Computed values

Calculations on the Al2Ag3C (10-12) surface [P63/mmc] with r2SCAN yield a surface energy of 1.00 J/m2.

Calculations on Mg_Ga in TiGa2ZnN4 [Pmn21] with the study of a defect (r2SCAN, against HSE06's band edges, with one trapped carrier's self-interaction removed) yield a formation energy of the defect with the Fermi level at mid-gap, under growth conditions that favour it of 0.74 eV.

With r2SCAN, we obtain for Ga36AsN35 [P3m1] a magnetic moment per atom of 0.00 μB per atom.

Calculations on the Ga4Au3Ba (102) surface [P4/mmm] with r2SCAN yield a WF of 3.65 eV.

With r2SCAN, we obtain for BeWSi10C12 [P-42m] a magnetic moment per atom of 0.00 μB per atom.

With r2SCAN+DMFT at 600 K with a fixed double counting, we obtain for Co2FeTi [P4/mmm] (double counting: fixed, kelvin: 600) a proportion of states on the magnetic ions at the poorer edge of the DMFT band gap, defined as 0 if the gap is absent or set by a broad band of 0.00 %.

With r2SCAN+rVV10, we obtain for In2BaTe2Se2 [Pnma] a heat of formation of -0.99 eV atom⁻¹.

With r2SCAN+rVV10, we obtain for the TiLi3NaTeSe3 (100) surface [Pnma] a surface energy of 0.32 J/m2.